[DFT-r2SCAN] MgZr₃Co₄ (R3̄m): volume = 15.7 Å^3/atom